DFT results

Formula  Symmetry  System  Method  Result  experimental value
WZ InAs  -  -  PBE  density 5.356 g/cm³; mean distance to the nearest neighbour 2.671 Å; lattice constant a 4.357 Å; lattice constant c 7.157 Å; mean distance from the As site to its 4 nearest neighbours 2.673 Å  a = 4.274 Å (wurtzite); InAs (zincblende, F-43m): density 5.667 g/cm³
B1 LiCl  -  -  PBEsol  density 2.170 g/cm³; mean distance to the nearest neighbour 2.531 Å; lattice constant a 5.063 Å; mean distance from the Li site to its 6 nearest neighbours 2.531 Å  density 2.07 g/cm³ (cubic, 298 K), a = 5.14 Å (298 K)
Fe₄N  Pm-3m  -  PBEsol  density 7.850 g/cm³; mean distance to the nearest neighbour 1.997 Å; lattice constant a 3.689 Å; shortest distance from Fe to another atom 1.845 Å  density 7212 kg/m³ (E2_1 cubic), a = 3.79 Å (γ', N-rich limit, 5.71 mass% N)
RhCu₂  P-3m1  -  r²SCAN  density 10.22 g/cm³; mean distance to the nearest neighbour 2.544 Å; lattice constant a 2.618 Å; lattice constant c 6.292 Å; mean distance from the Rh site to its 12 nearest neighbours 2.622 Å  -
KMoO4  I41/a  -  PBE  density 3.204 g/cm³; mean distance to the nearest neighbour 1.953 Å; lattice constant a 5.804 Å; lattice constant c 12.25 Å; mean distance from the Mo site to its 4 nearest neighbours 1.784 Å  -
CsReS₄  I4₁/amd  -  PBEsol  density 3.804 g/cm³; mean distance to the nearest neighbour 2.393 Å; lattice constant a 6.551 Å; lattice constant c 18.20 Å; mean distance from the S site to its first shell of neighbours 2.143 Å  -
GeSi3O8  P312  -  PBEsol  density 2.414 g/cm³; mean distance to the nearest neighbour 1.631 Å; lattice constant a 5.084 Å; lattice constant c 17.51 Å  -
BaCa₃  Fm-3m  -  PBEsol  density 2.427 g/cm³; mean distance to the nearest neighbour 3.854 Å; lattice constant a 8.900 Å; mean distance from the Ca site to its 8 nearest neighbours 3.854 Å  -
ScGaO₃  R32  -  PBEsol  density 5.059 g/cm³; mean distance to the nearest neighbour 1.981 Å; lattice constant a 5.158 Å; lattice constant c 27.81 Å  -
Ge₃Hf₃N₈  P-6  -  PBE  density 6.870 g/cm³; mean distance to the nearest neighbour 1.919 Å; lattice constant a 8.581 Å; lattice constant c 3.280 Å; mean distance from the Hf site to its 4 nearest neighbours 2.034 Å  -
YGaP₂  P3m1  -  PBEsol  density 3.643 g/cm³; mean distance to the nearest neighbour 2.450 Å; lattice constant a 4.074 Å; lattice constant c 6.997 Å; mean distance from the Y site to its 4 nearest neighbours 2.653 Å  -
SrZrO₃  P4mm  -  PBEsol  density 5.315 g/cm³; mean distance to the nearest neighbour 2.158 Å; lattice constant a 4.112 Å; lattice constant c 4.192 Å; mean distance from the Zr site to its 6 nearest neighbours 2.077 Å  SrZrO3 (Pnma): density 5.45 g/cm³
ZrTe₂  P-3m1  -  PBE+D3(BJ)  density 6.761 g/cm³; mean distance to the nearest neighbour 2.887 Å; lattice constant a 3.876 Å; lattice constant c 6.541 Å; mean distance from the Te site to its 3 nearest neighbours 2.887 Å  density 6.38 g/cm³, a = 3.95 Å (CdI2 type)
Pb9Si2C5  Pm  -  PBEsol  density 9.395 g/cm³; mean distance to the nearest neighbour 2.225 Å; lattice constant a 9.159 Å; lattice constant b 3.050 Å; lattice constant c 12.66 Å; β of the conventional cell 98.23 °  -
NaCl-type GaTe  -  -  rev-vdW-DF2  density 6.434 g/cm³; mean distance to the nearest neighbour 2.942 Å; lattice constant a 5.884 Å; shortest distance from Ga to another atom 2.942 Å  GaTe (monoclinic, C2/m): density 5.44 g/cm³
GaSb₃SeTe₅  Pm  -  PBE+D3(BJ)  density 6.559 g/cm³; lattice constant a 7.265 Å; lattice constant b 4.107 Å; lattice constant c 9.992 Å; β of the conventional cell 102.0 °  -
TaCo  P-6m2  -  PBEsol  density 14.10 g/cm³; mean distance to the nearest neighbour 2.620 Å; lattice constant a 2.818 Å; lattice constant c 4.107 Å; mean distance from the Ta site to its 6 nearest neighbours 2.620 Å  -
cubic antiperovskite Ca₃PbO  -  -  PBEsol  density 5.152 g/cm³; mean distance to the nearest neighbour 2.600 Å; lattice constant a 4.801 Å; mean distance from the Ca site to its 2 nearest neighbours 2.401 Å  a = 4.847 Å (antiperovskite)
CsBe2BO3F2  R32  -  PBEsol  density 3.374 g/cm³; mean distance to the nearest neighbour 1.625 Å; lattice constant a 4.466 Å; lattice constant c 21.18 Å; mean distance from the Cs site to its 6 nearest neighbours 2.950 Å  a = 4.439, c = 21.125 Å (single crystal)
bcc Fe  Im-3m  -  r²SCAN  density 7.909 g/cm³; mean distance to the nearest neighbour 2.479 Å; lattice constant a 2.862 Å; mean distance from the Fe site to its 8 nearest neighbours 2.479 Å  density 7.87 g/cm³ (α), a = 2.86 Å
ZnTe  F-43m  +2.4% biaxial strain in the (001) plane  PBE  density 5.316 g/cm³; mean distance to the nearest neighbour 2.697 Å; shortest distance from Zn to its first shell of neighbours 2.697 Å; longest distance from Zn to its first shell of neighbours 2.697 Å; strain normal to the (001) plane -2.598 %  unstrained ZnTe (F-43m): density 5.636 g/cm³ (300 K)
C  Ia-3  -2.4% biaxial strain parallel to (110)  r²SCAN  density 3.735 g/cm³; mean distance to the nearest neighbour 1.439 Å; shortest distance from C to its first shell of neighbours 1.433 Å; longest distance from C to its first shell of neighbours 1.640 Å; strain normal to the (110) plane 0.249 %  unstrained C (lonsdaleite, P63/mmc): density 3.51 g/cm³
LaYGa2O6  P4/mmm  -  PBEsol  density 6.854 g/cm³; mean distance to the nearest neighbour 2.064 Å; lattice constant a 3.829 Å; lattice constant c 7.653 Å; mean distance from the Ga site to its 6 nearest neighbours 1.914 Å  -
Ga3B3N5P  P3m1  -  r²SCAN+rVV10  density 4.830 g/cm³; mean distance to the nearest neighbour 1.708 Å; lattice constant a 2.785 Å; lattice constant c 17.54 Å; mean distance from the Ga site to its first shell of neighbours 1.867 Å  -
CoRuAl  F-43m  -  PBEsol  density 6.879 g/cm³; mean distance to the nearest neighbour 2.447 Å; lattice constant a 5.652 Å; mean distance from the Ru site to its 8 nearest neighbours 2.447 Å  -
zinc-blende BP  F-43m  -  PBEsol  density 3.003 g/cm³; mean distance to the nearest neighbour 1.958 Å; lattice constant a 4.521 Å; mean distance from the P site to its 4 nearest neighbours 1.958 Å  density 2.97 g/cm³ (sphalerite, theoretical (X-ray) density), a = 4.54 Å (300 K)
CsPbI3  Pm-3m  -  PBEsol  density 4.929 g/cm³; mean distance to the nearest neighbour 3.378 Å; lattice constant a 6.239 Å; mean distance from the Cs site to its 12 nearest neighbours 4.412 Å  a = 6.289 Å (cubic perovskite)
AsGa₂Al₅N₈  P-42m  -  PBE  density 4.149 g/cm³; mean distance to the nearest neighbour 1.934 Å; lattice constant a 4.515 Å; lattice constant c 9.059 Å; mean distance from the As site to its 4 nearest neighbours 2.145 Å  -
Rb2CuBiF6  P4/mmm  -  PBEsol  density 4.949 g/cm³; mean distance to the nearest neighbour 2.349 Å; lattice constant a 4.454 Å; lattice constant c 9.427 Å; mean distance from the Rb site to its 4 nearest neighbours 2.826 Å  -
GaSn  Pm-3m  -  PBE  density 6.604 g/cm³; mean distance to the nearest neighbour 3.134 Å; lattice constant a 3.619 Å; shortest distance from Sn to another atom 3.134 Å  -
Sr2TiCrO6  P4/mmm  -  PBEsol  density 5.420 g/cm³; mean distance to the nearest neighbour 2.070 Å; lattice constant a 3.839 Å; lattice constant c 7.714 Å; mean distance from the Ti site to its 6 nearest neighbours 1.933 Å  -
RbCuInN2  P-4m2  -  PBE  density 4.755 g/cm³; mean distance to the nearest neighbour 2.354 Å; lattice constant a 3.982 Å; lattice constant c 6.427 Å; mean distance from the In site to its 4 nearest neighbours 2.175 Å  -